Computed values

According to DFT-r2SCAN, the N-S pair (interstitial N and S off-centre on a vacant Al site) in Al (space group Fm-3m) (108-site supercell, 3.40 Å apart, sharing no host neighbours, N beside 4 Al, S beside 3 Al) has an off-center displacement of S of 0.69 Å.